First-principles data

Calculations on the band of the O-H stretch of hydrogen-bonded OH bonded to two Hf (2 modes per cell) at the reacting site before the step O-H* + MoO2Cl2 → O-MoO2Cl* + HCl on hydroxylated monoclinic HfO2(-111) with terminal and bridging OH densities of 2.3 and 2.3 nm⁻² respectively (1.3 nm² cell) with rev-vdW-DF2 (remark: not checked against measurements) yield an infrared band strength per cell for out-of-plane polarisation of 74 km/mol.
Calculations on the reaction O-H* + HfCp(NMe2)3 → O-Hf(C5H5)(NMe2)2* + HNMe2 (HfCp(NMe2)3 = (cyclopentadienyl)tris(dimethylamido)hafnium) at a full inhibitor layer of butyl(dimethylamino)dimethylsilane (bound by SiMe2(nBu)(NMe2) + H* → SiC6H15* + C2H7N; 2.1 per nm²) on amorphous SiO2 with 4.1 OH per nm² (1.45 nm² cell, gas at 10 Pa) with transition-state theory on r²SCAN+rVV10 (remark: not checked against measurements; an unconfirmed saddle; one patch of a glass that a learned potential made; the slab has a lower form; with estimated vibrations) yield an Arrhenius activation energy at 250 °C, relative to the adsorbed state of 0.93 eV, a log10 of the forward prefactor in s⁻¹ at 250 °C, with the adsorbed state as the initial state of 10.9, a log10 of the first-order rate constant for reaction of the adsorbed species, in s⁻¹, at 250 °C of 2.0 and a log10 of the reactive sticking probability at 250 °C of -10.9.
Calculations on the Ta_Sn defect in rutile SnO2 (charge +1, no free-carrier scattering, 1e20 defects/cm³) with PBEsol (partly with r²SCAN force constants) + T-matrix and Boltzmann transport (remark: the same calculation in r2SCAN missed its lab check on dopants that give free carriers; the defect's scattering is probably a little low) yield a lattice thermal conductivity perpendicular to the c axis at 300 K of 26.6 W m⁻¹ K⁻¹ and a κph(300 K) along c of 38.3 W m⁻¹ K⁻¹.
With r²SCAN+rVV10//rev-vdW-DF2, we obtain for the elementary step ZnCl2* + * → ZnCl* + Cl* on Ir(111) (remark: the same calculation in rev-vdW-DF2 missed its lab check) an ETS − EIS, with the adsorbed reactant as initial state of 0.25 eV and an energy of the activated complex relative to the reactant in the gas phase of -1.94 eV.
Calculations on rutile TiO2 ((100) film strained 50% of the way to the lattice of RhO2, space group Pnn2, the ideal rutile cell's axes, single domain at 0 K and fixed strain) with GGA-PBEsol (remark: the same calculation in r2SCAN+rVV10 missed its lab check; functionals disagree on whether it's polar; the field probably drives it into or near another form; the cell is polar, so this may be a frozen ferroelectric's response; undoped rutile TiO2 comes out much too soft) yield a through-thickness large-signal dielectric constant κ for a ±1 MV/cm field swing of 362, a field-induced polarization perpendicular to the film at 1 MV/cm of 31.93 μC/cm² and an out-of-plane energy storage density at 1 MV/cm of 19.12 J/cm³.
With r²SCAN, we obtain for an O atom (bonded to 1 In, 1 Ga and 1 Zn; 3.51 Å from the defect) at interstitial H (charge +1; as a hydroxyl; nearest metals Zn at 2.6 Å, Zn at 2.6 Å and In at 3.1 Å) in amorphous InGaZnO4 of low density (4.75 g/cm³) (remark: such values missed their lab check; a learned potential made the glass) a ¹⁷O quadrupolar coupling constant C_Q of 4.84 MHz and an electric-field-gradient (EFG) asymmetry η of 0.55.
With DD-r²SCAN, we obtain for the B_Si–Si_N center in beta-Si3N4 (space group P6_3/m, #176) (in its lowest form at each charge) (remark: not checked against measurements) a relaxation volume of the defect with charge +2, electron chemical potential at the VBM of 4.7 Å^3, a defect relaxation volume in charge state +2 at EF = E_CBM of 9.2 Å^3, a rate of change of the formation energy with equibiaxial tensile strain in (001), charge +2, Fermi level at the top of the valence band of -358 meV/%, a strain derivative of the defect formation energy for uniaxial stress along [100] (tensile strain positive), charge state +2, EF at the VBM, minimum over defect orientations of -173 meV/% and a max. dE_f/dε over orientations (uniaxial stress ∥ [100], tensile ε > 0, q = +2, EF = E_VBM) of 35 meV/%.
With scalar-relativistic LDA, we obtain for an isolated pair of neutral Pd and Tl atoms (lowest electronic state found, relative to the separate atoms) (remark: not checked against measurements; lacks spin-orbit coupling, which matters here) an interaction energy at a separation of 1.8 Å of 5.840 eV, an interaction energy at a separation of 2 Å of -0.029 eV, an interaction energy at a separation of 2.2 Å of -2.254 eV and an interaction energy at a separation of 2.4 Å of -2.911 eV.
With RPBE//rev-vdW-DF2, we obtain for cyclic C(CH(CH)(CH2))CCHC(CH3)(O)CCH adsorbed on Ru(10-15) (remark: the same calculation in rev-vdW-DF2 missed its lab check) a formation energy E_f with respect to gaseous CH4, H2O and H2 of 13.17 eV.
With rev-vdW-DF2, we obtain for MoF6 on Mo/N-terminated β-Mo2N(001) (remark: this method missed its lab check on binding energies) a harmonic free energy of adsorption at 10 Pa and 200 °C of -2.57 eV, a harmonic free energy of adsorption at 10 Pa and 300 °C of -2.31 eV and a harmonic free energy of adsorption at 10 Pa and 400 °C of -2.06 eV.
With rev-vdW-DF2//PBE0-D3(BJ), we obtain for the gas-phase reaction AlH(CH3)Cl → Al(CH3)Cl + H (remark: not checked against measurements) a heat of reaction, ΔH, at 298 K of 340.1 kJ mol⁻¹.
With transition-state theory on ωB97M-V//r²SCAN+rVV10 with a CCSD(T) cluster correction, we obtain for the reaction Si3H8(g) + H* → SiH3* + Si2H6(g) (exchange with a surface group; the molecule's Si atom gives one of its own H atoms to the leaving group, and takes the surface's) at a surface Si atom on H-covered Si(001)-2×1, strained by −3.0% in its plane (2.22 nm² cell) (remark: not checked against measurements; a higher saddle may lie on the way; a lower path may exist) a log10 of the rate constant in s⁻¹ from the adsorbed state at 800 °C of 3.5 and a log10 of the rate constant in s⁻¹ from the adsorbed state at 1000 °C of 5.0.
With HSE06 on r²SCAN geometries, we obtain for an In atom (bonded to 6 O; to 4 O without the defect; 3.44 Å from the defect) at an O vacancy (charge +2; the missing O was bonded to 3 In; nearest metals In at 1.7 Å, In at 2.3 Å, In at 2.4 Å, In at 3.1 Å and In at 3.3 Å) in amorphous multicomponent oxide with In, Ga and Zn cations in a mole ratio of 10:1:1 (remark: such values missed their lab check, which had only other elements; a learned potential made the glass; includes a lasting rearrangement of the glass) a ¹¹⁵In NMR quadrupolar coupling parameter C_Q of -280 MHz.
With ωB97X-D3(BJ), we obtain for gaseous WO(SiH2ClO)Cl3 a μ of 3.17 D.
Calculations on the gas-phase dissociation Hf(NEt2)4 → Hf(NEt2)3 + NEt2 with r²SCAN-D4//ωB97X-D3(BJ) (remark: not checked against measurements) yield a dissociation energy at 0 K of 3.78 eV.
With HSE, we obtain for the Sn_Ca defect in CaF2 (space group Fm-3m, #225) a minimum Sn–F interatomic distance in charge state -4 of 2.40 Å and a distance of the Sn atom from the lattice site, charge -4 of 0.86 Å.
Calculations on the gas-phase dissociation AlH(SMe) → Al(SMe) + H with PBE0-D3(BJ)//ωB97X-D3(BJ) (remark: not checked against measurements) yield a dissociation energy at 0 K of 1.83 eV.
Calculations on anatase TiO2 with 4 In for Ti and 4 Ta for Ti in 8 formula units (lowest arrangement found, stress-free, space group P2/c, the ideal anatase cell's axes a ≤ b, single domain at 0 K and fixed strain) with r²SCAN+rVV10 with PBEsol's Born charges and ε∞ (remark: this method missed its lab check) yield a secant permittivity along b between ±1 MV/cm of 12.2, a field-induced polarization along b at 1 MV/cm of 1.00 μC/cm² and a b-axis energy storage density (ESD) at 1 MV/cm of 0.50 J/cm³.
Calculations on TiSi2 (space group Cmcm) (0.2 at.% excess Ti) with r²SCAN + transition-state theory with r²SCAN vibrations (remark: this method missed its lab check on diffusion in compounds; leaves out a mechanism that could be faster; a lower path may exist) yield an Ea of the formula-unit net-transport diffusivity (not tracer) at 300 °C, ∥ c of 5.06 eV, a lg(D∥c/(cm²/s)) for net, non-tracer transport of complete formula units, T = 100 °C of -65.0, a lg(D∥c/(cm²/s)) for net, non-tracer transport of complete formula units, T = 300 °C of -41.2, a lg(D∥c/(cm²/s)) for net, non-tracer transport of complete formula units, T = 400 °C of -34.6, a c-axis Arrhenius prefactor of the net-transport diffusivity of formula units, non-tracer of 2000 cm²/s and a pressure-derived activation volume Va of the formula-unit mass-transport diffusivity (non-tracer), along [001] of 1.96 atomic volumes.
With RPBE//rev-vdW-DF2, we obtain for the reaction Mo(acac)* + O* → Mo(CH3C(O)CHC(CH2)O)* + OH* on Mo(111) (acac: acetylacetonate) an ETS − EIS, with the reactants adsorbed separately as the initial state of 0.70 eV.
Calculations on the reaction WCl5(g) + 9/4 Si2H6(g) → WSi2(s) + 5/2 SiCl2(g) + 27/4 H2(g) with optB88-vdW//rev-vdW-DF2 (remark: this method missed its lab check, putting depositions too far uphill) yield a reaction energy without zero-point or thermal corrections of -0.78 eV, a Gibbs reaction energy at 200 °C, all gases at 1 bar each of -4.38 eV, a Gibbs reaction energy at 300 °C, all gases at 1 bar each of -5.05 eV and a Gibbs reaction energy at 400 °C, all gases at 1 bar each of -5.72 eV.
Calculations on the Si(NH2)2(OH)-NHSiH3 + H3PO4 reaction in water (Si–N bond breaking, silicon nitride cluster model) (3 further explicit waters, etchant at 1 mol/L, associative path) with DLPNO-CCSD(T)/CBS//B3LYP-D4 plus ωB97M-V/SMD solvation (remark: this method missed its lab check) yield a G(product complex) − G(separated reactants) at 25 °C of -87.3 kJ mol⁻¹.
With r²SCAN+rVV10//rev-vdW-DF2, we obtain for an adlayer of CO on Si-terminated PtSi(011) (axes b < a < c) (1.58 nm² cell) (remark: not checked against measurements) an average adsorption energy per adsorbate at a coverage of 0.6 nm⁻² (negative if bound) of -0.78 eV, an average adsorption energy per adsorbate at a coverage of 2.5 nm⁻² (negative if bound) of -0.79 eV and an average adsorption energy per adsorbate at a coverage of 5.1 nm⁻² (negative if bound) of -0.77 eV.
Calculations on the gas-phase reaction Si(CH3)3(OH) → Si(CH2)(CH3)2 + H2O with RPBE//PBE0-D3(BJ) (remark: the same calculation in ωB97M-V missed its lab check on main-group barriers) yield an activation enthalpy ΔH‡ at 298 K, one step of 278.0 kJ mol⁻¹.
Calculations on a Ga atom (with a share of the trapped electrons; neighbours O at 1.86, 1.93 and 1.97 Å; nearest metal In at 2.76 Å; 3.13 Å from the defect) at interstitial H (charge -1; as a hydroxyl; nearest metals Zn at 2.5 Å, Ga at 2.8 Å, In at 2.8 Å, In at 3.0 Å and In at 3.0 Å) in amorphous multicomponent oxide with In, Ga and Zn cations in a mole ratio of 2:1:1 with r²SCAN (remark: a learned potential made the glass; it may ionize in a larger cell; metals trap two of the electrons, and in HSE06 such forms are almost never as stable as charge +1) yield a s-electron gain inside the atomic sphere vs. the same atom with no defect of 0.10.
With r²SCAN+rVV10, we obtain for the reaction 1/2 I2(g) → I(surface) on platinum (111) surface, bare before adsorption, with 3.7 × 10¹⁴ I atoms/cm² adsorbed (0.80 nm² cell) (remark: this method missed its lab check; r2SCAN+rVV10's magnetism here may be an artefact) a mean differential reaction energy over the range from zero to this coverage of -1.93 eV and an incremental reaction energy, averaged from 1.2 per nm² up to this coverage of -1.86 eV.
With RPBE + a Boltzmann size-effect model, we obtain for 9R Li (space group R-3m) (averaged over orientations, single crystal with fully diffuse surfaces) a resistivity at 295 K for a film thickness of 5 nm of 18.8 micro-ohm cm, a resistivity at 295 K for a film thickness of 10 nm of 14.2 micro-ohm cm, a resistivity at 295 K for a film thickness of 20 nm of 11.8 micro-ohm cm and a resistivity at 295 K for a film thickness of 50 nm of 10.3 micro-ohm cm.
Calculations on the gas-phase reaction WF6 + cyclo[OSiH2OSiH2OSiH2] → W(OSiH2OSiH2OSiH2F)F5 (second reactant: a molecular model of a siloxane ring of three Si; surface modeled: silica) with ωB97X-D3(BJ) yield a length of the reacting W–F bond in the first reactant of 1.84 Å, a Mayer bond order of the first reactant's reacting tungsten–fluorine bond of 1.09, a q_Hirshfeld(W) in the first reactant of 0.99 e, a length of the reacting Si–O bond in the second reactant of 1.64 Å, a Mayer bond order in reactant 2 of the Si–O bond involved in the reaction of 1.11 and a Hirshfeld stockholder charge on the Si atom where the second reactant reacts of 0.51 e.
Calculations on hexafluorobutadiene adsorbed on Si0.5Ge0.5(100)-(2×1), with one H on each dimer atom (coverage 0.82 per nm², reacted: 1 of its C on 1 Ge, 1 of its C on 1 Si, inserted into a surface bond, and in the surface 1 Ge-Si bond opened) with r²SCAN+rVV10 (remark: not checked against measurements; one random arrangement of the alloy; other products may be lower) yield an energy of reactive adsorption from the gas phase, negative for exothermic adsorption of -1.05 eV.
Calculations on the elementary step Al(CH3)3Cl* + * → Al(CH3)2Cl* + CH3* on Al-terminated RuAl(100) with RPBE//rev-vdW-DF2 (remark: an adsorbate has partly split; only an estimate, as no saddle converged) yield an ETS − EIS, with the adsorbed reactant as initial state of 0.30 eV.
With optB88-vdW//rev-vdW-DF2, we obtain for cyclo[CH2CH2CH2CHCH] adsorbed on Si-terminated TiSi(210) (axes b < c < a) (remark: the same calculation in rev-vdW-DF2 missed its lab check on binding energies) a harmonic free energy of adsorption at 10 Pa and 200 °C of 0.36 eV, a harmonic free energy of adsorption at 10 Pa and 300 °C of 0.62 eV and a harmonic free energy of adsorption at 10 Pa and 400 °C of 0.87 eV.
Calculations on an In atom (bonded to 6 O; 2.38 Å from the defect) at interstitial H (charge -1; as a hydroxyl; nearest metals In at 2.4 Å, In at 2.6 Å, In at 2.7 Å, In at 2.8 Å and Ga at 3.1 Å) in amorphous In-Ga oxide (In:Ga = 2:1) with LAK on r²SCAN geometries (remark: such values missed their lab check, which had only other elements; a learned potential made the glass; metals trap two of the electrons, and in HSE06 such forms are almost never as stable as charge +1) yield a ¹¹⁵In NMR quadrupolar coupling parameter C_Q of 91 MHz.